{"formula": "roubaultite (Cu2U3O8(CO3)2(OH)2·4H2O)", "xc": "r2SCAN+U+rVV10", "Cu-projected spin moment magnitude from a calculation with spin-orbit coupling [Bohr magnetons]": 0.75, "total spin magnetization with SOC [μB per formula unit]": 2.00}
{"formula": "Ca3PuBr8", "sg": "R-3m", "xc": "r2SCAN+rVV10", "Pu-projected spin moment magnitude from a calculation with spin-orbit coupling [Bohr magnetons]": 5.34, "total spin magnetization with SOC [μB per formula unit]": 5.86}
{"formula": "Sr2Y3Sn4", "sg": "P21/c", "xc": "r2SCAN", "Y-projected spin moment magnitude from a calculation with spin-orbit coupling [Bohr magnetons]": 0.12, "total spin magnetization with SOC [μB per formula unit]": 0.94}
{"formula": "Rb4Mn3SnCl12", "sg": "Im-3m", "xc": "r2SCAN+U+rVV10", "Mn-projected spin moment magnitude from a calculation with spin-orbit coupling [Bohr magnetons]": 4.41}
{"formula": "KCuPuTeS2", "sg": "P21/m", "xc": "r2SCAN+rVV10", "Pu-projected spin moment magnitude from a calculation with spin-orbit coupling [Bohr magnetons]": 4.10}
{"formula": "Ce3NiPt2In3", "sg": "P-62m", "xc": "r2SCAN", "Ce-projected spin moment magnitude from a calculation with spin-orbit coupling [Bohr magnetons]": 0.83, "total spin magnetization with SOC [μB per formula unit]": 2.74}
{"formula": "VPd2Pt", "sg": "P4/mmm", "xc": "r2SCAN", "V-projected spin moment magnitude from a calculation with spin-orbit coupling [Bohr magnetons]": 1.78}
{"formula": "URhGa", "sg": "P-62m", "xc": "r2SCAN", "U-projected spin moment magnitude from a calculation with spin-orbit coupling [Bohr magnetons]": 1.76}
{"formula": "CePtIn", "sg": "P-62m", "xc": "r2SCAN", "Ce-projected spin moment magnitude from a calculation with spin-orbit coupling [Bohr magnetons]": 0.85, "total spin magnetization with SOC [μB per formula unit]": 0.92}
{"formula": "TlUF6", "sg": "Fm-3m", "xc": "r2SCAN+U", "U-projected spin moment magnitude from a calculation with spin-orbit coupling [Bohr magnetons]": 0.82, "total spin magnetization with SOC [μB per formula unit]": 0.94}
{"formula": "Bi25FeO39", "sg": "R3", "xc": "r2SCAN+U", "Fe-projected spin moment magnitude from a calculation with spin-orbit coupling [Bohr magnetons]": 3.76, "total spin magnetization with SOC [μB per formula unit]": 4.99}
{"formula": "RbTlPuSe3", "sg": "P21/m", "xc": "r2SCAN+rVV10", "Pu-projected spin moment magnitude from a calculation with spin-orbit coupling [Bohr magnetons]": 4.00}
{"formula": "Tl2NpGeS4", "sg": "P2/m", "xc": "r2SCAN+rVV10", "Np-projected spin moment magnitude from a calculation with spin-orbit coupling [Bohr magnetons]": 2.79}
{"formula": "In2AmTe4", "sg": "Cccm", "xc": "r2SCAN+rVV10", "Am-projected spin moment magnitude from a calculation with spin-orbit coupling [Bohr magnetons]": 6.51}
{"formula": "Co3Ni2Pt2", "sg": "C2/m", "xc": "r2SCAN", "Co-projected spin moment magnitude from a calculation with spin-orbit coupling [Bohr magnetons]": 2.06, "Ni-projected spin moment magnitude from a calculation with spin-orbit coupling [Bohr magnetons]": 0.80, "Pt-projected spin moment magnitude from a calculation with spin-orbit coupling [Bohr magnetons]": 0.37, "total spin magnetization with SOC [μB per formula unit]": 7.97}
{"formula": "TaWSe4", "sg": "P-6m2", "xc": "r2SCAN+rVV10", "Ta-projected spin moment magnitude from a calculation with spin-orbit coupling [Bohr magnetons]": 0.29, "total spin magnetization with SOC [μB per formula unit]": 0.60}
{"formula": "NiPtTaO6", "sg": "P42nm", "xc": "r2SCAN+U", "Ni-projected spin moment magnitude from a calculation with spin-orbit coupling [Bohr magnetons]": 1.72, "Pt-projected spin moment magnitude from a calculation with spin-orbit coupling [Bohr magnetons]": 0.21, "O-projected spin moment magnitude from a calculation with spin-orbit coupling [Bohr magnetons]": 0.11, "total spin magnetization with SOC [μB per formula unit]": 2.71}
{"formula": "PbEuBr4", "sg": "R-3m", "xc": "r2SCAN+rVV10", "Eu-projected spin moment magnitude from a calculation with spin-orbit coupling [Bohr magnetons]": 6.84, "total spin magnetization with SOC [μB per formula unit]": 6.94}
{"formula": "BaSrPuN3", "sg": "C2/c", "xc": "r2SCAN", "Pu-projected spin moment magnitude from a calculation with spin-orbit coupling [Bohr magnetons]": 2.70, "N-projected spin moment magnitude from a calculation with spin-orbit coupling [Bohr magnetons]": 0.16, "total spin magnetization with SOC [μB per formula unit]": 2.87}
{"formula": "K4BiPu3S8", "sg": "R-3m", "xc": "r2SCAN+rVV10", "Pu-projected spin moment magnitude from a calculation with spin-orbit coupling [Bohr magnetons]": 4.57, "total spin magnetization with SOC [μB per formula unit]": 14.55}
{"formula": "FeNiIr2", "sg": "P4/mmm", "xc": "r2SCAN", "Fe-projected spin moment magnitude from a calculation with spin-orbit coupling [Bohr magnetons]": 3.21}
{"formula": "RbCe2CuTe4", "sg": "Cmcm", "xc": "r2SCAN+rVV10", "Ce-projected spin moment magnitude from a calculation with spin-orbit coupling [Bohr magnetons]": 1.01}
{"formula": "GdCmV2O8", "sg": "I-4m2", "xc": "r2SCAN", "Gd-projected spin moment magnitude from a calculation with spin-orbit coupling [Bohr magnetons]": 6.85, "magnitude of the Cm spin magnetic moment with spin-orbit coupling [Bohr magnetons]": 6.24, "total spin magnetization with SOC [μB per formula unit]": 0.14}
{"formula": "CuUO4", "sg": "P21/c", "xc": "r2SCAN+U", "Cu-projected spin moment magnitude from a calculation with spin-orbit coupling [Bohr magnetons]": 0.69}